Simulation summary

Calculations on an O atom (bonded to 1 In, 1 Ga and 1 Zn; 2.51 Å from the defect) at an O vacancy holding one H (charge -1; as H on metal; the missing O was bonded to 1 In, 1 Ga and 1 Zn; nearest metals Ga at 1.6 Å, In at 1.9 Å, Zn at 1.9 Å, Ga at 3.2 Å and In at 3.5 Å) in amorphous InGaZnO4 (cooled at 3 K/ps) with r²SCAN (remark: not checked against measurements; a learned potential made the glass; metals trap two of the electrons, and in HSE06 such forms are almost never as stable as charge +1; includes a lasting rearrangement of the glass; without the cell's charged background, about 0.2 eV higher per unit of positive charge; with the core hole its sign may differ) yield an initial-state O 1s binding-energy shift (relative to its element's mean in the defect-free film) of -0.16 eV and an initial-state O 1s binding-energy shift (relative to the same atom without the defect) of 0.02 eV.
Calculations on an O atom (neighbours Ga at 1.86 Å (which has 5 O), Ga at 1.86 Å (3 O); 3.15 Å from the defect) at an O vacancy (charge 0; the missing O was bonded to 3 Ga; nearest metals Ga at 1.5 Å, Ga at 1.7 Å, Ga at 2.5 Å, Ga at 3.3 Å and Ga at 3.5 Å) in amorphous oxide with a metal composition of In:Ga:Zn = 1:4:1 with r²SCAN (remark: not checked against measurements; a learned potential made the glass; with the core hole its sign may differ) yield an initial-state O 1s binding-energy shift (relative to its element's mean in the defect-free film) of -0.38 eV and an initial-state O 1s binding-energy shift (relative to the same atom without the defect) of -0.27 eV.
With r²SCAN, we obtain for an O atom (bonded to 2 In and 2 Zn; to 2 In, 1 Ga and 2 Zn without the defect; 3.25 Å from the defect) at interstitial H (charge +1; as a hydroxyl; nearest metals In at 2.5 Å, Zn at 2.5 Å, Zn at 2.8 Å, In at 2.9 Å and In at 3.0 Å) in amorphous oxide with a metal composition of In:Ga:Zn = 3:2:1 (remark: not checked against measurements; a learned potential made the glass; without the cell's charged background, about 0.2 eV higher per unit of positive charge; with the core hole its sign may differ) an initial-state O 1s binding-energy shift (relative to its element's mean in the defect-free film) of -0.15 eV and an initial-state O 1s binding-energy shift (relative to the same atom without the defect) of 0.36 eV.
Calculations on an O atom (bonded to 4 In; 3.55 Å from the defect) at an O vacancy (charge +2; the missing O was bonded to 3 In and 1 Zn; nearest metals In at 2.2 Å, In at 2.3 Å, Zn at 2.7 Å, In at 2.7 Å and In at 3.4 Å) in amorphous In-Zn oxide (In:Zn = 5:1) with r²SCAN (remark: not checked against measurements; a learned potential made the glass; without the cell's charged background, about 0.2 eV higher per unit of positive charge; with the core hole its sign may differ) yield an initial-state O 1s binding-energy shift (relative to its element's mean in the defect-free film) of 0.47 eV and an initial-state O 1s binding-energy shift (relative to the same atom without the defect) of -0.22 eV.
Calculations on an O atom (bonded to 1 In, 1 Ga and 1 Zn; 2.67 Å from the defect) at an O vacancy holding one H (charge -1; as H on metal; the missing O was bonded to 2 Ga and 1 Zn; nearest metals Ga at 1.5 Å, Ga at 1.7 Å, Zn at 2.3 Å, Ga at 3.2 Å and Ga at 3.3 Å) in amorphous oxide with a metal composition of In:Ga:Zn = 1:3:2 with r²SCAN (remark: not checked against measurements; a learned potential made the glass; metals trap two of the electrons, and in HSE06 such forms are almost never as stable as charge +1; without the cell's charged background, about 0.2 eV higher per unit of positive charge; with the core hole its sign may differ) yield an initial-state O 1s binding-energy shift (relative to its element's mean in the defect-free film) of -0.29 eV and an initial-state O 1s binding-energy shift (relative to the same atom without the defect) of -0.24 eV.
With r²SCAN, we obtain for an O atom (neighbours Ga at 1.81 Å (which has 4 O), Zn at 1.96 Å (4 O), Zn at 2.13 Å (6 O)) in amorphous gallium zinc oxide with an atomic Ga:Zn ratio of 5:1 (undefected host, quenched structure no. 5) (remark: not checked against measurements; a learned potential made the glass) an initial-state O 1s binding-energy shift (relative to its element's mean in the defect-free film) of -0.40 eV.
With r²SCAN, we obtain for an O atom (bonded to 1 In, 1 Ga and 1 Zn; 3.40 Å from the defect) at an O vacancy (charge 0; the missing O was bonded to 1 In and 2 Ga; nearest metals Ga at 1.4 Å, Ga at 1.5 Å, In at 3.3 Å, In at 3.4 Å and Ga at 3.5 Å) in amorphous oxide with a metal composition of In:Ga:Zn = 1:2:1 (remark: not checked against measurements; a learned potential made the glass; includes a lasting rearrangement of the glass; with the core hole its sign may differ) an initial-state O 1s binding-energy shift (relative to its element's mean in the defect-free film) of -0.24 eV and an initial-state O 1s binding-energy shift (relative to the same atom without the defect) of 0.28 eV.
Calculations on an O atom (bonded to 2 Ga and 1 Zn; 2.46 Å from the defect) at interstitial H (charge +1; as a hydroxyl; nearest metals Zn at 2.4 Å, Zn at 2.4 Å, Zn at 2.4 Å, Zn at 2.7 Å and Ga at 2.7 Å) in amorphous Ga-Zn oxide (Ga:Zn = 1:1) with r²SCAN (remark: not checked against measurements; a learned potential made the glass; without the cell's charged background, about 0.2 eV higher per unit of positive charge; with the core hole its sign may differ) yield an initial-state O 1s binding-energy shift (relative to its element's mean in the defect-free film) of -0.42 eV and an initial-state O 1s binding-energy shift (relative to the same atom without the defect) of 0.04 eV.